Simulation summary

Within r2SCAN, a (11-20)-oriented NaRhSe2 surface (space group R-3m) (9.4 Å thick film) is found to have an ionisation energy of 4.4 eV.
Within r2SCAN, substitutional P on the N site (site 1 of 2) in CaSiN2 (calcium silicon nitride) (space group Pna21) (1 out of 16) is found to have an energy of substitution of 2.4 eV.
Neutral Ar in an interstitial position in La3Ru2 (space group R-3c) (calculated in a cell of 30 atoms) was studied in r2SCAN (remark: doubtful: the cells may differ in a second way, such as a distortion that only some of them made, so their differences needn't come from the stated change), where its density of states N(E) averaged over approximately EF ± 0.4 eV equals 0.561 states/eV per atom.
Substitutional Co on the Pt site in TaPt2 (space group I4/mmm) (1 out of 18) was studied in PBEsol, where its density of states N(E) averaged over approximately EF ± 0.4 eV equals 0.390 states/eV per atom.
Within PBEsol, substitutional Au on the Cu site (4-fold site) in La2PdCu3As4 (space group C222) (1 out of 9) is found to have an energy of substitution of 0.1 eV.
Within r²SCAN+rVV10, substitutional Fe on the Si site in TaSi2 (tantalum disilicide) (space group P3112) (1 out of 18) is found to have a density of states N(E) averaged over approximately EF ± 0.4 eV of 0.291 states/eV per atom, a spin polarisation in the vicinity of the Fermi level of -9.24 %, a net spin magnetic moment per cell of 3.147 μ_B and a maximum site-projected spin moment of 2.894 μ_B.
Within HSE12s, a (110)-oriented Li2PtAl surface (space group F-43m) (10.6 Å thick film) is found to have a density of states N(E) averaged over approximately EF ± 0.2 eV of 0.299 states/eV per atom.
Neutral interstitial Au in La2Pd4AuSb3 (space group P-4m2) (calculated in a cell of 30 atoms) was studied in HSE06, where its density of states N(E) averaged over approximately EF ± 0.4 eV equals 0.321 states/eV per atom.
Within HSE06, a (010)-oriented Ba2Pt2In surface (space group C2/c) (12.4 Å thick film) (remark: doubtful: it includes the strain energy of another functional's geometry) is found to have a surface energy per unit area of 0.8 J/m².
a (001)-oriented Pt2Cu surface (space group Pnma) (8.1 Å thick film) was studied in PBEsol, where its vacuum work function equals 5.2 eV.
Within r²SCAN+rVV10, neutral Sn on the S site (site 4 of 4) in TiSnPt2S8 (space group P2/m) (calculated in a cell of 24 atoms) (remark: doubtful: the moment doesn't fit the electron count, so bands are partly filled on this k-mesh) is found to have a theoretical gap between the highest occupied and lowest unoccupied levels of 0.000 eV.
A (11-20)-oriented slab of InGaTe (approximately 8 Å thick, with Sc on the outermost In sites) was studied in PBEsol, where its vacuum work function equals 4.6 eV.
Within HSE06, OsTe2 (osmium ditelluride) (space group Pnnm) is found to have a theoretical lowest direct band-gap energy E_dir of 1.613 eV.
Within r2SCAN, La3Al3Ga (space group Imm2) is found to have a polycrystalline shear wave velocity of 2.476 km s⁻¹ and a ΘD (elastic) of 270.6 K.
Within PBEsol, AlInGa2O6 (space group P31) is found to have a median of the optical transition energies of 9.112 eV and an E_mix (ref. InGaO3 and AlGaO3, both P61) of 20.96 meV per atom.
BaSrNiSbO6 (space group F-43m) was studied in LDA, where its formation energy equals -2.2 eV atom⁻¹.